Computed values

Experimentally, Ni3Sn2 (γ) has a formation enthalpy of -192.3 kJ/mol. Within PBEsol, Ni3Sn2 in No. 166 is found to have an E_f of -0.28 eV per atom.
A neutral Te vacancy in IrBiTe in P213 (48-atom cell, from the pure elements) was studied in r2SCAN, where its formation enthalpy equals 3.82 eV.
The (100) surface of Sr3GeO in Pnma (10.6 Å film) was studied in HISS+SOC, where its valence band maximum below the vacuum level equals 1.98 eV.
Ba3ZnNi2O6 in No. 5 was studied in PBEsol, where its bulk modulus equals 94 GPa.
Within r2SCAN, the ZrPtSi(10-10) surface in No. 186 (3.6 Å film) is found to have a calculated energy gap of 0.00 eV.
Within PBEsol, the Va(Rh)^0 defect (site 1 of 4) in Mn2Rh9Cu in No. 123 (48-atom cell) is found to have a D(E) averaged from about 0.4 eV below to about 0.4 eV above E_F of 1.257 states/eV per atom, a spin polarization near the Fermi level of 26.21 %, a net magnetic moment of the simulation cell (spin only) of 16.56 μ_B and a maximum site-projected spin moment of 2.568 μ_B.
the Co2PdNi2(110) surface in No. 139 (3.6 Å film) was studied in EAM (force field), where its surface energy σ equals 1.89 J/m².
Within PBEsol, VMoNi12Ga2 in No. 139 is found to have a V/N of 11.0 Å^3/atom.
A sheet of TiSe2 was studied in r2SCAN, where its calculated energy of the lowest unoccupied state relative to the highest occupied state equals 0.000 eV.
BeAg2SnTe4 in No. 121 was studied in PET-MAD-S 1.6 (machine-learned potential), where its V/N equals 30.5 Å^3/atom.
A thin film exposing the (100) face of Rh6CoPt2 (about 11 Å thick (on the ordered crystal's own axes)) was studied in r2SCAN, where its D(E) averaged from about 0.2 eV below to about 0.2 eV above E_F equals 1.236 states/eV per atom, its spin polarization near the Fermi level equals -2.98 % and its maximum site-projected spin moment equals 2.317 μ_B.
Within r2SCAN, the Va(Y)^0 defect in YNiO3 in No. 167 (40-atom cell) (remark: doubtful) is found to have a spin polarization near the Fermi level of 72.54 %.
CsCl-type LaTl in No. 221 was studied in vdW-DF3-opt2, where its D(E) averaged from about 0.4 eV below to about 0.4 eV above E_F equals 0.920 states/eV per atom.
Within LDA, the (110) surface of Mg2Hf2Ti in I4/mmm (6.4 Å film) is found to have a work function φ of 3.29 eV.
Within r2SCAN, Sr4Ca4Mg3Ag in No. 1 is found to have a V/N of 39.9 Å^3/atom.
Within r2SCAN, the Cr(Mn) defect in MnGaGe in No. 129 (1 in 8) is found to have a D(E) averaged from about 0.4 eV below to about 0.4 eV above E_F of 0.354 states/eV per atom, a spin polarization near the Fermi level of 21.32 %, a net magnetic moment of the simulation cell (spin only) of 17.61 μ_B and a maximum site-projected spin moment of 2.661 μ_B.